Formula & Space group & Case & Theory & Remark & Result & expt. \\
\hline
Zr$_{2}$GeSiO$_{8}$ & I$\bar{4}$ & +2% biaxial strain in the (100) plane & GLLB-SC & - & orientationally averaged effective hole mass (harmonic average) 1.727 m₀ & - \\
In2BAlN4 & Cm & - & LAK & - & orientationally averaged effective hole mass (harmonic average) 1.302 m₀ & - \\
ZrSn2SiO8 & Cmm2 & - & PBEsol & - & orientationally averaged effective hole mass (harmonic average) 1.674 m₀ & - \\
Ba$_{3}$ZrHf$_{2}$O$_{9}$ & Cmmm & - & PBEsol & doubtful & orientationally averaged effective hole mass (harmonic average) 1.198 m₀ & - \\
TiF2Br2 & Cmmm & - & GLLB-SC & - & orientationally averaged effective hole mass (harmonic average) 1.187 m₀ & - \\
Zn$_{6}$S$_{2}$Se$_{3}$Te & Cm & -2.4% uniaxial strain along [010] & PBE+D3(BJ) & doubtful & orientationally averaged effective hole mass (harmonic average) 0.474 m₀ & - \\
Zr$_{3}$GeSi$_{2}$N$_{8}$ & Pm & - & PBEsol & doubtful & orientationally averaged effective hole mass (harmonic average) 1.833 m₀ & - \\
SiO2 & C2/c & -3% uniaxial strain along [010] & GLLB-SC & doubtful & orientationally averaged effective hole mass (harmonic average) 3.720 m₀ & - \\
Ba2SrTi3O9 & Pm & -1.2% biaxial strain in the (001) plane & PBEsol & - & orientationally averaged effective hole mass (harmonic average) 1.178 m₀; total energy per atom referenced to zero strain 2.663 meV atom⁻¹; average in-plane stress (tensile positive) -2.861 GPa & - \\
Lu2InGaO6 & P-3m1 & - & vdW-DF-C09 & - & orientationally averaged effective hole mass (harmonic average) 0.468 m₀ & - \\
LiNO3 & R3m & - & PBE & doubtful & orientationally averaged effective hole mass (harmonic average) 2.380 m₀ & - \\
ordered W$_{0.75}$Mo$_{0.25}$O$_{3}$ & Pmm2 & +2.4% uniaxial strain along [010], other dimensions held & PBE & doubtful & orientationally averaged effective hole mass (harmonic average) 1.728 m₀ & - \\
ordered InSe$_{0.75}$S$_{0.25}$ & P3m1 & - & r2SCAN & - & orientationally averaged effective hole mass (harmonic average) 0.229 m₀ & - \\
In$_{2}$Si$_{2}$O$_{7}$ & C2/m & +1% biaxial strain in the (001) plane & mBJ & doubtful & orientationally averaged effective hole mass (harmonic average) 2.721 m₀ & - \\
GeSiO4 & C2221 & +2% uniaxial strain along [001], other dimensions held & GLLB-SC & - & orientationally averaged effective hole mass (harmonic average) 3.022 m₀ & - \\
AgGaSeS & I2$_{1}$2$_{1}$2$_{1}$ & - & r2SCAN & - & orientationally averaged effective hole mass (harmonic average) 0.412 m₀ & - \\
NaScSn$_{2}$O$_{6}$ & I$\bar{4}$2m & - & PBE & - & orientationally averaged effective hole mass (harmonic average) 1.098 m₀ & - \\
ScIn$_{3}$O$_{6}$ & R3 & +1.6% biaxial strain in the (0001) plane, other dimensions held & PBE & doubtful & orientationally averaged effective hole mass (harmonic average) 2.175 m₀ & - \\
Mg$_{2}$Zn$_{2}$S$_{3}$Se & Amm2 & - & PW91 & - & orientationally averaged effective hole mass (harmonic average) 0.505 m₀ & - \\
PtSn2S6 & P-3m1 & - & PBEsol & - & orientationally averaged effective hole mass (harmonic average) 1.576 m₀ & - \\
Hf3ZrO8 & Cmmm & at 5 GPa & r2SCAN & doubtful & orientationally averaged effective hole mass (harmonic average) 0.706 m₀ & - \\
Ge$_{7}$SeTe$_{6}$ & R3 & -1.2% biaxial strain in the (0001) plane & PBEsol & - & orientationally averaged effective hole mass (harmonic average) 0.126 m₀; total energy per atom referenced to zero strain 2.310 meV atom⁻¹; average in-plane stress (tensile positive) -1.196 GPa & - \\
CuAu-ordered Ga$_{0.5}$Al$_{0.5}$As & P$\bar{4}$m2 & -0.5% biaxial strain in the (001) plane & PBEsol+D3 & - & orientationally averaged effective hole mass (harmonic average) 0.130 m₀ & - \\
ScCl3 & R-3 & +4.5% biaxial strain in the (0001) plane & r²SCAN+rVV10 & - & orientationally averaged effective hole mass (harmonic average) 1.300 m₀; total energy per atom referenced to zero strain 18.96 meV atom⁻¹; average in-plane stress (tensile positive) 2.485 GPa & - \\
2H-GaP & - & -1.5% biaxial strain in the (0001) plane & PBE+D4 & - & orientationally averaged effective hole mass (harmonic average) 0.275 m₀; total energy per atom referenced to zero strain 6.174 meV atom⁻¹; average in-plane stress (tensile positive) -3.219 GPa & unstrained GaP (zincblende, F-43m): hole mass = 0.5 m_e (300 K) \\
Bi2STe2 & R3m & - & revPBE+D3(BJ) & - & orientationally averaged effective hole mass (harmonic average) 0.095 m₀ & - \\
Ba3TiO5 & I4/mcm & - & vdW-DF2 & doubtful & orientationally averaged effective hole mass (harmonic average) 1.400 m₀ & - \\
In$_{2}$Sb$_{2}$S$_{3}$Te$_{2}$Se & - & sheet, on the lattice of Bi2Sb2S3Te2Se & AM05 & - & orientationally averaged effective hole mass (harmonic average) 0.294 m₀ & - \\
Ca$_{2}$InTaO$_{6}$ & I4/m & on the lattice of Sr2InTaO6 & r2SCAN & doubtful & orientationally averaged effective hole mass (harmonic average) 8.110 m₀ & - \\
LuAl$_{3}$O$_{6}$ & R3 & on the lattice of GaAl3O6 & PBEsol & doubtful & orientationally averaged effective hole mass (harmonic average) 1.868 m₀ & - \\
PbCdTe$_{2}$ & P3m1 & - & PBE & - & orientationally averaged effective hole mass (harmonic average) 0.520 m₀ & - \\
RbInS2 & I-42d & - & LDA & - & orientationally averaged effective hole mass (harmonic average) 0.659 m₀ & - \\